| compound | case | functional | remark | thermochemical threshold energy at 0 K [eV] |
|---|---|---|---|---|
| the gas-phase dissociative ionization e⁻ + Mo(CO)5(PH3) → Mo(CO)5 + PH3⁺ + 2 e⁻ | - | ωB97M-V//ωB97X-D3(BJ) | not checked against measurements | 11.21 |
| SbO(OH) + O⁺ + 2e⁻ channel in the electron ionization of gas-phase SbO2(OH) | - | r2SCAN-D4//ωB97X-D3(BJ) | not checked against measurements | 16.04 |
| gas-phase dissociative ionization e⁻ + PMe → P⁺ + CH3 + 2 e⁻ | - | B2GP-PLYP-D3(BJ)//ωB97X-D3(BJ) | not checked against measurements | 13.00 |
| the gas-phase dissociative electron attachment e⁻ + SnH2Br → SnH2 + Br⁻ | - | CCSD(T)//ωB97X-D3(BJ) | not checked against measurements | -1.02 |
| gas-phase dissociative electron attachment e⁻ + TeCl(OiPr) → Te(OiPr)⁻ + Cl | - | B2GP-PLYP-D3(BJ)//ωB97X-D3(BJ) | not checked against measurements | 0.86 |
| polar dissociation of Si2H4(g) to SiH2⁺ + SiH2⁻ by electron collision | parent molecule: disilene | CCSD(T)//ωB97X-D3(BJ) | not checked against measurements | 10.60 |
| gas-phase ion-pair formation e⁻ + Zr(MeCp)2(OMe) → Zr(MeCp)(OMe)⁺ + MeCp⁻ + e⁻ | - | B2GP-PLYP-D3(BJ)//ωB97X-D3(BJ) | not checked against measurements | 8.52 |
| the gas-phase dissociative ionization e⁻ + InH(OH)2 → In(OH)2⁺ + H + 2 e⁻ | - | ωB97M-V//ωB97X-D3(BJ) | not checked against measurements | 10.62 |
| the gas-phase dissociative ionization e⁻ + In(allyl)2 → In(allyl)⁺ + allyl + 2 e⁻ | - | CCSD(T)//ωB97X-D3(BJ) | not checked against measurements | 7.25 |
| gas-phase dissociative electron attachment e⁻ + GeH3Me → GeH3 + CH3⁻ | - | r2SCAN-D4//ωB97X-D3(BJ) | not checked against measurements | 3.19 |
| ReOCl3 + O⁺ + 2e⁻ channel in the electron ionization of gas-phase ReO2Cl3 | - | ωB97M-V//ωB97X-D3(BJ) | not checked against measurements | 17.99 |
| reaction BF3(thf)(g) + e⁻ → BF2(thf)(g) + F⁻(g) | thf: tetrahydrofuran | ωB97M-V//ωB97X-D3(BJ) | not checked against measurements | 4.19 |
| gas-phase dissociative ionization e⁻ + Si(iBu)Cl2 → Si(iBu)Cl + Cl⁺ + 2 e⁻ | - | ωB97M-V//ωB97X-D3(BJ) | not checked against measurements | 16.28 |
| gas-phase dissociative ionization e⁻ + Ir(hfac)(CO)2 → Ir(CO)2 + hfac⁺ (rearranged) + 2 e⁻ | hfac: hexafluoroacetylacetonato | B2GP-PLYP-D3(BJ)//ωB97X-D3(BJ) | not checked against measurements | 14.95 |
| gas-phase DEA reaction SnBr2I + e⁻ → SnBrI⁻ + Br | - | PBE0-D3(BJ)//ωB97X-D3(BJ) | not checked against measurements | -0.20 |
| gas-phase dissociative electron attachment e⁻ + TeH(NEtMe) → Te(NEtMe)⁻ + H | - | CCSD(T)//ωB97X-D3(BJ) | not checked against measurements | 0.83 |
| Cl⁻ + TiCl2Br⁺ ion-pair channel of gas-phase TiCl3Br under electron impact | - | B2GP-PLYP-D3(BJ)//ωB97X-D3(BJ) | not checked against measurements | 9.14 |
| dissociative ionization of gaseous GeH by electron impact to give Ge + H⁺ + 2 e⁻ | - | PBE0-D3(BJ)//ωB97X-D3(BJ) | not checked against measurements; an atom's spin-orbit lowering may be too small | 16.37 |
| the gas-phase dissociative electron attachment e⁻ + 4-FC6H4NH2 → C6H5FN⁻ (SMILES [NH]c1ccc(F)cc1) + H | parent molecule: 4-fluoroaniline | ωB97M-V//ωB97X-D3(BJ) | not checked against measurements | 2.26 |
| the gas-phase dissociative ionization e⁻ + SiH3(OCH2CF3) → SiH2(OCH2CF3) + H⁺ + 2 e⁻ | - | CCSD(T)//ωB97X-D3(BJ) | not checked against measurements | 17.55 |
| the gas-phase ion-pair formation e⁻ + BH2(OH2) → BH(OH2)⁺ + H⁻ + e⁻ | - | r2SCAN-D4//ωB97X-D3(BJ) | not checked against measurements; the neutral has a lower form | 9.71 |
| gas-phase dissociative electron attachment e⁻ + nBuOH → nPr⁻ + CH2OH | parent molecule: 1-butanol | B2GP-PLYP-D3(BJ)//ωB97X-D3(BJ) | not checked against measurements | 3.66 |
| gas-phase dissociative ionization e⁻ + Si(O)MeF → Si(O)Me⁺ + F + 2 e⁻ | - | r2SCAN-D4//ωB97X-D3(BJ) | not checked against measurements | 14.56 |
| gas-phase dissociative ionization e⁻ + SbHMe2 → SbHMe + CH3⁺ + 2 e⁻ | - | r2SCAN-D4//ωB97X-D3(BJ) | not checked against measurements | 12.39 |